DFT results

We ran HISS on the (100) YbMgGe surface (Pnma) (3.6 Å film) and found that its calculated smallest direct gap is 0.723 eV.
When the (100) Ru₂Ir₃Co₂ surface (C2/m) (4.3 Å film) is calculated with vdW-DF2 (remark: doubtful: it includes the strain energy of another functional's geometry), the γ_surf is 2.05 J/m^2.
We ran HSE06 on Si replacing P in H₂MnPCO₆ (C2/m) (1 in 4) and found that its calculated largest energy gap near the Fermi level is 3.003 eV, its calculated E_LUMO − E_HOMO is 0.054 eV, its total magnetic moment per cell is 19 μB and its maximum site-projected spin moment is 4.415 μB.
We ran PBE0 on Ir replacing W in scheelite SrWO₄ (1 in 4) (remark: doubtful) and found that its calculated largest energy gap near the Fermi level is 2.542 eV.
We ran PBEsol on the (100) surface of Sr2ZnSb2 (Cmc21) (9.2 Å film) and found that its γ_surf is 0.76 J/m^2.
When a nanosheet of PtTa₂S₂Se₄ (C2/m) (2 layers) is calculated with r2SCAN-L (remark: doubtful), the work function φ is 5.13 eV.
We ran PBEsol on Cl replacing Se (site 2 of 3) in a sheet of ordered MoS₀.₅Se₁.₅ (1 in 18) (remark: doubtful) and found that its work function φ is 4.11 eV.
When Ag substituting for Mg in MgAu2F8 (P21/c) (1 in 4) is calculated with r2SCAN+D4, the total magnetic moment per cell is 1 μB and the maximum site-projected spin moment is 0.561 μB.
When a nanosheet of ordered Hf₀.₆Zr₀.₄S₁.₆Te₀.₄ (Cm) (2 layers) is calculated with optPBE-vdW, the CBM depth below vacuum is 5.24 eV.
We ran r2SCAN+D3(BJ) on Rh replacing Pt (site 1 of 2) in TiPt₃Te₈ (P3̄m1) (1 in 12) and found that its unit-cell parameter a is 3.992 Å, its c lattice constant is 22.28 Å, its mean dopant–neighbour distance over the 6 closest atoms is 2.646 Å and its relative change in mean atomic volume is -0.289 %.
We ran WC on the (101) surface of LaCo2As2 (I4/mmm) (11.2 Å film) and found that its electronic DOS in a window of about ±0.2 eV centered on the Fermi energy is 0.631 states/eV per atom, its spin polarisation in the vicinity of the Fermi level is 6.66 % and its maximum site-projected spin moment is 0.769 μB.
We ran HISS on Co₂Pt₂Cu (Imm2) and found that its electronic DOS in a window of about ±0.2 eV centered on the Fermi energy is 0.305 states/eV per atom, its spin polarisation in the vicinity of the Fermi level is -20.82 % and its maximum site-projected spin moment is 2.375 μB.
We ran PBEsol+SOC on the (0001) Au₂Cu₃ surface (R3̄m) (7.1 Å film) (remark: doubtful) and found that its work function φ is 4.80 eV.
When In4AlP4As (I-4m2) is calculated with PET-OMat-S (machine-learned potential), the ΔE_f is -0.29 eV per atom.
When Sc replacing Zr (site 1 of 2) in Zr₄C₂SbS (P6̄m2) (1 in 16) is calculated with r2SCAN+rVV10+SOC, the electronic DOS in a window of about ±0.4 eV centered on the Fermi energy is 0.373 states/eV per atom.
We ran PBEsol+D3(BJ) on the (0001) Mg₃BN₃ surface (P6₃/m) (11.2 Å film) (remark: doubtful: it includes the strain energy of another functional's geometry) and found that its γ_surf is 1.33 J/m^2.
When a neutral H interstitial defect in La₂O (P4/mmm) (24-atom cell) is calculated with LDA, the electronic DOS in a window of about ±0.4 eV centered on the Fermi energy is 0.800 states/eV per atom.
When MnSb₄Se₇ (C2/m) is calculated with r2SCAN (remark: not the ground state), the maximum site-projected spin moment is 4.501 μB.
When the (10-10) surface of Ga3N2P (P31m) (15.3 Å film) is calculated with r2SCAN, the calculated energy gap is 1.21 eV.
We ran BEEF-vdW on the (101̄0) V₂ZnN surface (P6₃/mmc) (12.4 Å film) and found that its calculated energy gap is 0.00 eV.
We ran r2SCAN+D3(BJ)+SOC on Nb replacing Zr (site 1 of 2) in ordered Hf₀.₂₅Zr₀.₅Ti₀.₂₅N (P4mm) (1 in 8) (remark: doubtful: it includes the strain energy of another functional's geometry) and found that its energy of substitution is 1.45 eV.
When I replacing Te (site 1 of 3) in ordered MoSe₁.₂₅Te₀.₇₅ (P1) (1 in 6) is calculated with LDA (remark: doubtful: it includes the strain energy of another functional's geometry), the energy of substitution is 0.55 eV.
When the (112̄0) Hf₄ZnAlN₂ surface (P6̄m2) (4.8 Å film) is calculated with PBEsol, the γ_surf is 2.16 J/m^2.
We ran r2SCAN+rVV10 on Ru replacing S in beta-GaS (P6₃/mmc) (1 in 16) and found that its unit-cell parameter a is 3.571 Å, its c lattice constant is 15.02 Å, its mean dopant–neighbour distance over the 3 closest atoms is 2.517 Å and its relative change in mean atomic volume is -3.665 %.
We ran PBEsol on AlNbCN (P3m1) and found that its electronic DOS in a window of about ±0.4 eV centered on the Fermi energy is 0.480 states/eV per atom.
We ran r2SCAN on In2Al2N3P (Pm) and found that its electronic DOS in a window of about ±0.4 eV centered on the Fermi energy is 0.042 states/eV per atom.
We ran HSE06 on Ti₄Ge₂AlPb (P2/m) and found that its average volume per atom is 18.6 Å³ per atom.
When Pt₂Ag (I4/mmm) is calculated with HSE06, the electronic DOS in a window of about ±0.4 eV centered on the Fermi energy is 0.786 states/eV per atom.
We ran PET-OMat-S (machine-learned potential) on Co₅Si₃ (Cmmm) and found that its incompressibility is 222 GPa.
We ran PBEsol on the (112̄0) LaNi₂In surface (R3̄m) (8.8 Å film) and found that its calculated energy gap is 0.00 eV.
We ran PBEsol+D3(BJ) on BeHgS2 (R3m) and found that its calculated largest energy gap near the Fermi level is 0.753 eV and its calculated E_LUMO − E_HOMO is 0.753 eV.
We ran PBEsol on Ni6Ag2Co3CuSn4 (Cm) and found that its ΔE_f is 0.00 eV per atom.